Simulation summary

Calculations on the hydrogen interstitial (H_i) in sphalerite (zinc(II) sulfide) (charge +1, C3v symmetry, local vibrational mode: the highest of 4 found about its light atoms, mainly a stretch of S-H) with r²SCAN yield a harmonic frequency shift on replacing the defect's hydrogen with deuterium of -747.5 cm-1, a harmonic isotopic frequency ratio ω_H/ω_D (D substituted for the H atom of the defect) of 1.394 and a Δω_harm (³²S → ³⁴S, one S at 1.34 Å from the defect H atom) of -2.2 cm-1. With r²SCAN, we obtain for the oxygen-nitrogen pair (O_P–N_P) in cubic gallium(III) phosphide (charge 0, Cs symmetry, local vibrational mode: the 5th highest of 5) a harmonic ¹⁶O → ¹⁸O isotope shift for the defect O atom of -19.0 cm-1. With r²SCAN, we obtain for the oxygen-beryllium pair (O_P–Be_In) in ZB indium(III) phosphide (charge 0, C3v symmetry, local vibrational mode: the 6th highest of 8, in a phonon gap) (remark: its lab check passed, but had no case like this) a harmonic ¹⁶O → ¹⁸O isotope shift for the defect O atom of -0.5 cm-1. Calculations on the copper-boron pair (Cu_Ga–B_Ga) in ZB gallium(III) arsenide (charge -2, Cs symmetry, local vibrational mode: the 3rd highest of 3) with r²SCAN yield a Δω_harm (¹¹B→¹⁰B at defect B) of 21.3 cm-1.